First-principles data

When a (103)-oriented surface of LuScTi4Ni8Pd10 (P4/mmm, #123) (non-spin-polarized) is calculated with DFT (r2SCAN), the surface energy per unit area is 2.07 J/m².

When aluminum substituting for silicon (Al_Si) in AgInSi2O6 (C2/c, #15) is calculated with the study of a defect (r2SCAN, against HSE06's band edges, with one trapped carrier's self-interaction removed), the formation energy of the defect with the Fermi level at mid-gap, under growth conditions that favour it is 0.26 eV.

We ran hybrid DFT (HSE06) on Ba2Pb2As2O (R-3m) and found that its band gap Eg of an isolated single layer at the HSE06 level is 1.97 eV.

We ran DFT (r2SCAN) on BaIrAl4Si2 (P4/mmm, #123) and found that its surface energy for the energetically favored orientation and termination is 0.35 J/m² and its Φ (lowest-energy face, lowest-energy termination) is 2.04 eV.

We ran DFT (r2SCAN) on the (310) surface of Ti4TaC5 (I4/m) and found that its surface energy per unit area is 1.71 J/m².

When BiAlO3 (Pcca, #54) is calculated with hybrid DFT (HSE06), the cell volume per atom is 13.4 Å^3/atom.

We ran DFT (r2SCAN) on VReSi4 (C2/m, #12) and found that its cell volume per atom is 12.6 Å^3/atom.

We ran hybrid DFT (HSE06) on ZrSnSeS2 (Pnma, #62) and found that its calculated minimum vertical gap between the valence and conduction bands is 1.43 eV.

We ran DFT (r2SCAN) on Li47MoO24 (Pm, #6) and found that its ΔHf is -1.79 eV per atom.

We ran DFT (r2SCAN) on HgBeTe2 (I-42d, #122) and found that its elastic shear modulus is 25 GPa and its tensile modulus is 64 GPa.

We ran DFT (r2SCAN) on a hydrogen interstitial (H_i) in Ta4WC5 (I4/m, #87) and found that its binding energy of an extra hydrogen atom to the host lattice is -1.81 eV, its excess volume of the cell with one added H atom over the pristine cell is 6.6 Å^3 and its Δμ_tot of the cell upon incorporation of a single H atom is 0.00 μ_B.

When HfNb3Se2 (Cm) is calculated with DFT (r2SCAN), the calculated band gap is 0.00 eV.

When Sr2Ni (P-3m1, #164) is calculated with r2SCAN+rVV10, the ΔHf is 0.00 eV per atom.

When Li2GdSiO3N (Cm, #8) is calculated with r2SCAN+U ΔSCF, scaled to measurement, the predicted lowest Ce³⁺ 4f → 5d excitation energy is 3.13 eV.

We ran DFT (r2SCAN) on Ba2ZrNbO6 (R-3m, #166) and found that its r2SCAN electronic dielectric constant is 9.17.

We ran DFT (r2SCAN) on a (001)-oriented surface of In14CrGe6S28 (P-1, #2) and found that its surface energy per unit area is 0.24 J/m².

When Ru4GeSi3 (R3) is calculated with DFT (r2SCAN), the bulk elastic modulus is 212 GPa.

When LiSr5GdMg5O12 (P2_1/m, #11) is calculated with DFT (r2SCAN), the ΔHf is -2.90 eV per atom.

When Li3Ta8Os3Ir5Sn5Ge3 (Pmm2, #25) is calculated with DFT (r2SCAN), the elastic shear modulus is 87 GPa and the tensile modulus is 227 GPa.

When Ti2TaW2C5 (R-3m, #166) is calculated with DFT (r2SCAN), the mass density is 10.99 g/cc, the cohesive energy per atom is 7.57 eV per atom and the total density of states (TDOS) at EF is 0.244 per eV per atom.

We ran DFT (r2SCAN) on a (01-12)-oriented surface of Hf7Ta5N18 (P3, #143) and found that its surface energy per unit area is 1.63 J/m².

We ran r2SCAN+rVV10 on In6AlAs7 (R3, #146) and found that its cell volume per atom is 27.2 Å^3/atom.

We ran r2SCANh on barium indate (Ima2, #46) and found that its ΔHf is -2.32 eV per atom.

We ran r2SCAN+rVV10 on 2H-niobium ditelluride and found that its average surface energy γ_avg of the Wulff particle is 0.37 J/m², its surface area fraction of the dominant form on the equilibrium crystal shape is 56 %, its equilibrium morphology flatness is 3.12, its elongation of the equilibrium crystal shape is 1, its particle sphericity from the Wulff construction is 0.75 and its nanoparticle formation energy (size 5 nm) is -0.442 eV per atom.

When RbWO3 (Pm-3m, #221) is calculated with r2SCAN+rVV10, the magnetic moment is 0.00 Bohr magnetons per atom.

We ran DFT (r2SCAN) on a (01-12)-oriented surface of SrCaAlTaO6 (R3, #146) and found that its surface energy per unit area is 1.40 J/m².

When Ti2Ni3Si (P63/mmc) is calculated with DFT (r2SCAN), the elastic shear modulus is 108 GPa and the tensile modulus is 275 GPa.

We ran r2SCAN+rVV10 on a (102)-oriented surface of ZnGa2SiAs4 (I-42m, #121) and found that its surface energy per unit area is 0.90 J/m².

When Li2Sm2Ge3 (Cmcm, #63) is calculated with DFT (r2SCAN), the mass density is 6.35 g/cc, the formation energy with respect to competing phases is -6 meV/atom and the total density of states (TDOS) at EF is 0.18 per eV per atom.

We ran DFT (r2SCAN) on Ca3Bi2Sc3S4 (P-3m1, #164) and found that its magnetic moment is 0.00 Bohr magnetons per atom.

We ran DFT (r2SCAN) on Cs7LiPt4Br8Cl16 (Cmm2) and found that its bulk elastic modulus is 10 GPa.

We ran r2SCAN, against HSE06's band edges on a hydrogen interstitial (H_i) in SiB2O5 (P2_12_12_1, #19) and found that its donor level below the CBM is 4.23 eV, its defect acceptor level above the valence band edge is 4.62 eV, its deepest defect energy level (above the VBM or below the CBM, whichever is closer) is 4.23 eV and its defect formation energy of the +1 hydrogen interstitial at the valence band edge with respect to gaseous H2 is -2.35 eV.